Simulation summary

tetragonal NbPd$_{8}$ (space group I4/mmm, #139) | r²SCAN | shear modulus 66.5 GPa | Young's modulus 179 GPa | Poisson ratio 0.35 | density 11.6 g/cm³ | hydrostatic bulk modulus 196 GPa | universal anisotropy index 1.2
tetragonal Ca$_{5}$GeSi$_{2}$ (space group I4/mcm, #140) | r²SCAN | shear modulus 30.9 GPa | Young's modulus 74.6 GPa | Poisson ratio 0.21 | density 2.52 g/cm³ | hydrostatic bulk modulus 42.1 GPa | universal anisotropy index 0.36
trigonal Ca$_{3}$Ag$_{2}$Sn$_{2}$P$_{4}$ (space group P-3m1, #164) | r2SCAN+rVV10 | shear modulus 21.2 GPa | Young's modulus 55.9 GPa | Poisson ratio 0.32 | density 4.49 g/cm³ | hydrostatic bulk modulus 45.9 GPa | universal anisotropy index 1.2
monoclinic RhI$_{3}$ (space group C2/m, #12) | r2SCAN+rVV10 | shear modulus 12.7 GPa | Young's modulus 31.9 GPa | Poisson ratio 0.26 | density 6.17 g/cm³ | hydrostatic bulk modulus 19.8 GPa | universal anisotropy index 1.8; vs measured: density 6.4 g/cm³ (monoclinic, 298 K)